## Hf₂Co₆B, (111) thin film, about 9 Å thick (on the ordered crystal's own axes)
DFT-PBEsol results
N(E) within ~0.2 eV of E_F: 0.972 states/eV per atom
spin polarization near E_F: -53.84 %
maximum local spin moment: 0.694 μ_B

## orthorhombic Pt₂Cu in Pnma, (001) surface, 16.2 Å film
DFT-r2SCAN results
N(E) within ~0.2 eV of E_F: 0.853 states/eV per atom

## orthorhombic Ru₃Ir in Pmmn, (100) surface, 4.3 Å film
MS-B86bl results
N(E) within ~0.2 eV of E_F: 1.482 states/eV per atom

## orthorhombic Sc₆IrAg₅ in Cmmm, (010) surface, 7.1 Å film
MVS results
N(E) within ~0.2 eV of E_F: 0.885 states/eV per atom